Computed values

We ran GGA-PBEsol on SrPbHfNbO6 in P4/nmm and found that its density of states within about 0.4 eV of the Fermi level is 0.346 states/eV per atom. When orthorhombic ZrHfCd2N4 in #74 (62% unlike-species pairs, Imma ordering) is calculated with LDA, the density of states within about 0.4 eV of the Fermi level is 0.121 states/eV per atom. When monoclinic Nb2TiHfSi8 in #3 is calculated with r²SCAN, the density of states within about 0.4 eV of the Fermi level is 0.257 states/eV per atom. We ran GGA-PBEsol on orthorhombic NbCr2TiO8 in #21 (at p = 1.5 GPa) and found that its density of states within about 0.4 eV of the Fermi level is 0.302 states/eV per atom, its spin polarisation near the Fermi level is 98.27 % and its largest spin moment on one atom is 2.350 μB. We ran LDA on Ga6NPAs4 in Pm and found that its density of states within about 0.4 eV of the Fermi level is 0.037 states/eV per atom. When MnFe9CoPt in P4mm is calculated with GGA-PBEsol, the density of states within about 0.4 eV of the Fermi level is 1.022 states/eV per atom, the spin polarisation near the Fermi level is 3.42 % and the largest spin moment on one atom is 2.626 μB. When rhombohedral As10Te3 in #166 (at p = 6 GPa) is calculated with r²SCAN+D4 (remark: doubtful), the density of states within about 0.4 eV of the Fermi level is 0.223 states/eV per atom. When BaMnNiAs2 in I-4m2 (spins parallel) is calculated with GGA-PBEsol, the density of states within about 0.4 eV of the Fermi level is 0.743 states/eV per atom, the spin polarisation near the Fermi level is 20.47 % and the largest spin moment on one atom is 2.738 μB. We ran r²SCAN on σ-AlTa2 in #136 (biaxially strained by +2.4% in the (001) plane) and found that its density of states within about 0.4 eV of the Fermi level is 0.600 states/eV per atom, its energy relative to the unstrained cell is 21.19 meV/atom and its mean in-plane stress, positive in tension is 8.152 GPa. We ran r²SCAN on hexagonal Al5Co2 in #194 and found that its density of states within about 0.4 eV of the Fermi level is 0.255 states/eV per atom. We ran GGA-PBEsol on orthorhombic ZnAg2Au3 in #65 (uniaxial strain ∥ [100]: -1%) and found that its density of states within about 0.4 eV of the Fermi level is 0.275 states/eV per atom, its energy relative to the unstrained cell is 0.171 meV/atom and its uniaxial stress, positive in tension is -0.412 GPa. When rhombohedral Al4B3N3As4 in #160 is calculated with r²SCAN, the density of states within about 0.4 eV of the Fermi level is 0.193 states/eV per atom.